First-principles data

crystal, symmetry, system, functional, remark, result
Co₅Hf, "F4̄3m, #216", -, MGGAC, -, density of states within about 0.4 eV of the Fermi level 0.893 states/eV per atom; spin polarisation near the Fermi level -54.63 %; largest spin moment on one atom 1.922 μB
CuGe₃As₄, "Pmn2₁, #31", -, HISS, -, density of states within about 0.4 eV of the Fermi level 0.133 states/eV per atom
Pt₃TiCa₂Si₄, "C222, #21", "platinum-site copper (4-fold site), substituted fraction x = 1/9", HISS, -, density of states within about 0.4 eV of the Fermi level 0.321 states/eV per atom
ZnCuLaMg, "F4̄3m, #216", "magnesium-site gold, substituted fraction x = 1/8", r²SCAN, -, density of states within about 0.4 eV of the Fermi level 0.534 states/eV per atom
W₃Nb, "Fm3̄m, #225", "neutral niobium-on-tungsten antisite (next to 4 Nb and 4 W), supercell of 32 atoms", HISS, -, density of states within about 0.4 eV of the Fermi level 0.344 states/eV per atom
Ga₂V₃N, "P4₁32, #213", "nitrogen-site chlorine, substituted fraction x = 1/4", AM05, -, density of states within about 0.4 eV of the Fermi level 0.737 states/eV per atom
In₅N₂PAs₂, "Cm, #8", "neutral arsenic monovacancy (site 2 of 2), supercell of 30 atoms", GGA-PBEsol, -, density of states within about 0.4 eV of the Fermi level 0.217 states/eV per atom
Hf3TiN2, Amm2, "neutral N vacancy (next to 4 Hf and 2 Ti), 24-atom cell", GGA-PBEsol, -, density of states within about 0.4 eV of the Fermi level 0.546 states/eV per atom
Mg3ZrCu8, P3m1, "Zn substituting for Cu (site 1 of 4), 1 in 24", HSE12s, -, density of states within about 0.4 eV of the Fermi level 0.357 states/eV per atom
Sn₈InCuAu₆, "P3̄m1, #164", -, HSE, doubtful, density of states within about 0.4 eV of the Fermi level 0.289 states/eV per atom
HfTi5C3, C2/m, "neutral Ti vacancy (site 3 of 4), 36-atom cell", r²SCAN, -, density of states within about 0.4 eV of the Fermi level 0.648 states/eV per atom
PtIr₅Mo₂, "Amm2, #38", "molybdenum-site titanium (site 2 of 2), substituted fraction x = 1/8", r²SCAN, -, density of states within about 0.4 eV of the Fermi level 0.654 states/eV per atom
BiSc₄Te₂Se, "I4/mmm, #139", -, MS0, -, density of states within about 0.4 eV of the Fermi level 0.594 states/eV per atom
WTiCrN₃, "P3m1, #156", "chromium-site nickel, substituted fraction x = 1/4", GGA-PBEsol, -, density of states within about 0.4 eV of the Fermi level 0.509 states/eV per atom; spin polarisation near the Fermi level 9.84 %; net spin moment of the cell 2.447 μB; largest spin moment on one atom 0.674 μB
Ti2TaSb, P42/mmc, "Hf substituting for Ta, 1 in 8", MS-PBEl, -, density of states within about 0.4 eV of the Fermi level 1.248 states/eV per atom
Nb2SSe3, P-6m2, -, HSE06+D3(BJ), -, density of states within about 0.4 eV of the Fermi level 0.606 states/eV per atom
TiZrTe₄, "P2/m, #10", "titanium-site tin, substituted fraction x = 1/4", r2SCAN+D3(BJ), -, density of states within about 0.4 eV of the Fermi level 0.345 states/eV per atom
Si₃C₄, "Imm2, #44", "carbon-site nitrogen (site 6 of 8), x_N = 6.25%", HSE, -, density of states within about 0.4 eV of the Fermi level 0.070 states/eV per atom
TiNi2Al, P63/mmc, -, r2SCAN+rVV10, -, density of states within about 0.4 eV of the Fermi level 0.631 states/eV per atom
Ta2Pt9Al, P4/mmm, -, OFR2, -, density of states within about 0.4 eV of the Fermi level 0.638 states/eV per atom
Pd₁₂TiLa₃, "P4/mmm, #123", "neutral palladium monovacancy (site 3 of 5), supercell of 32 atoms", TASK, -, density of states within about 0.4 eV of the Fermi level 0.248 states/eV per atom
Al₅CoHf, "P4/mmm, #123", "neutral cobalt-on-aluminum antisite (12-fold site), supercell of 28 atoms", GGA-PBEsol, -, density of states within about 0.4 eV of the Fermi level 0.352 states/eV per atom
Pt₄Ag₃, "I4/mmm, #139", -, GGA-PBEsol, -, density of states within about 0.4 eV of the Fermi level 0.890 states/eV per atom
CuCaO₂, "P4/mmm, #123", "calcium-site zirconium, substituted fraction x = 1/8", SCAN+rVV10, -, density of states within about 0.4 eV of the Fermi level 0.158 states/eV per atom
Al₂NiSr, "Cmcm, #63", "aluminum-site tin, substituted fraction x = 1/16", rev-vdW-DF2, -, density of states within about 0.4 eV of the Fermi level 0.505 states/eV per atom
LaMg₂Ca, "Fm3̄m, #225", "calcium-site titanium, substituted fraction x = 1/8", r²SCAN, -, density of states within about 0.4 eV of the Fermi level 0.834 states/eV per atom; spin polarisation near the Fermi level 0.68 %; net spin moment of the cell 2.115 μB; largest spin moment on one atom 1.828 μB
Pd4Pt4In, I4/mmm, -, LAK, -, density of states within about 0.4 eV of the Fermi level 0.921 states/eV per atom
Mo3S3I, R-3, "neutral I vacancy, 28-atom cell", r²SCAN, -, density of states within about 0.4 eV of the Fermi level 0.565 states/eV per atom
MoNb₂TaSe₈, "Pmm2, #25", "neutral molybdenum-on-selenium antisite (site 4 of 4), supercell of 24 atoms", HSE, -, density of states within about 0.4 eV of the Fermi level 0.302 states/eV per atom
TaNb2AlB8, P6/mmm, "Ti substituting for Ta, 1 in 4", BEEF-vdW, -, density of states within about 0.4 eV of the Fermi level 0.255 states/eV per atom
La2Sc2In2O, I4/mmm, -, GGA-PBEsol, -, density of states within about 0.4 eV of the Fermi level 0.690 states/eV per atom
Ba2IrO6, P63mc, "Fe substituting for Ir, 1 in 4", HSE, -, density of states within about 0.4 eV of the Fermi level 0.212 states/eV per atom; spin polarisation near the Fermi level -35.13 %; net spin moment of the cell 5.261 μB; largest spin moment on one atom 2.236 μB